FeP$_{2}$ (010)/GaAs (110) heterostructure, fit 2 by r2SCAN+rVV10 with HSE06 band edges → valence band offset of FeP$_{2}$ with respect to GaAs -1.06 eV, conduction band offset of FeP$_{2}$ with respect to GaAs -0.752 eV
interface of Si$_{1-x}$Ge$_{x}$ (x = 0.71875) with Si$_{1-x}$Sn$_{x}$ (x = 0.09375), coherently strained to (001)-oriented Si by HSE06 + spin-orbit coupling → conduction band offset of Si$_{0.90625}$Sn$_{0.09375}$ with respect to Si$_{0.28125}$Ge$_{0.71875}$ -0.295 eV, valence band offset of Si$_{0.28125}$Ge$_{0.71875}$ with respect to Si$_{0.90625}$Sn$_{0.09375}$ 0.358 eV, computed bandgap of Si$_{0.28125}$Ge$_{0.71875}$ 0.630 eV, computed bandgap of Si$_{0.90625}$Sn$_{0.09375}$ 0.693 eV
Fm-3m Au(100) on Fm-3m ScN(100) by r2SCAN+rVV10 → shortest distance across the interface 2.33 angstrom, interface dipole (ID) 1.60 eV
Pmmn CuTe(001) on Fd-3m La2Hf2O7(110) by r2SCAN+rVV10 (remark: this method failed a lab check: work of separation) → work per unit area to separate the interface into two free surfaces 0.293 J m⁻²
InP (111)B/hexagonal CdSe (10$\bar{1}$0) interface by r2SCAN+rVV10 → work per unit area to separate the interface into two free surfaces 0.954 J m⁻², shortest distance across the interface 2.52 angstrom, interface dipole (ID) -0.536 eV
HfTe$_{5}$ (010)/PoO$_{2}$ (111) interface by r2SCAN+rVV10 (remark: this method failed a lab check: work of separation) → work per unit area to separate the interface into two free surfaces 0.337 J m⁻²
MgZnS$_{2}$ (#122) by hybrid DFT (HSE06) → computed band gap E$_{g}$ 3.94 eV
Cmcm ScGe2(010) on Fm-3m LaS(100) by r2SCAN+rVV10 → work per unit area to separate the interface into two free surfaces 1.96 J m⁻², shortest distance across the interface 3.08 angstrom, contact potential 3.05 eV
I-4 Zr3Te(110) on Pnma PrScO3(100) by r2SCAN+rVV10 with HSE06 band edges (remark: this method failed a lab check: a barrier's change between two metals on one substrate; 4f levels left out) → n-type barrier height 1.69 eV, p-type barrier height 4.37 eV
Y$_{3}$Al$_{5}$O$_{12}$ (110)/Bi$_{2}$O$_{2}$Te (103) heterostructure by r2SCAN+rVV10 with HSE06 band edges → valence band offset of Y$_{3}$Al$_{5}$O$_{12}$ with respect to Bi$_{2}$O$_{2}$Te -2.82 eV, conduction band offset of Y$_{3}$Al$_{5}$O$_{12}$ with respect to Bi$_{2}$O$_{2}$Te 3.22 eV
solid solution of zirconium in aluminum at a temperature of 600 K by DFT (r2SCAN) → solute segregation energy at the strongest trapping site -0.743 eV, excess volume per solute atom 9.44 Å3
LaCu$_{2}$ (10$\bar{1}$1)/AlInN$_{2}$ (010) [wurtzite (10-10)] interface, fit 3 by r2SCAN+rVV10 (remark: this method failed a lab check: work of separation) → work per unit area to separate the interface into two free surfaces 2.86 J m⁻²
Fm-3m Ag(111) on Pnma GeSe(100) by r2SCAN+rVV10 → shortest distance across the interface 2.65 angstrom, interface dipole (ID) 0.217 eV
Ba$_{3}$P$_{2}$O$_{8}$ (0001)/TiO$_{2}$ (101) (P4$_{2}$/mnm) heterostructure by r2SCAN+rVV10 with HSE06 band edges → valence band offset of Ba$_{3}$P$_{2}$O$_{8}$ with respect to TiO$_{2}$ 2.08 eV, conduction band offset of Ba$_{3}$P$_{2}$O$_{8}$ with respect to TiO$_{2}$ 5.77 eV
β-SiB$_{3}$, partner: Mg(0001), face: (0 1 1) by DFT (r2SCAN) → r2SCAN work of adhesion to Mg(0001) 2.35 J m⁻², wetting ratio with the magnesium (0001) surface calculated using the r²SCAN meta-GGA 1.93, interface energy γ$_{int}$ with the (0001) face of magnesium from r²SCAN 1.01 J m⁻²
I4/mmm CaO2(001) on Fd-3m Si(111), fit 3 by r2SCAN+rVV10 with HSE06 band edges → valence band offset of CaO$_{2}$ with respect to Si -1.06 eV, conduction band offset of CaO$_{2}$ with respect to Si 2.94 eV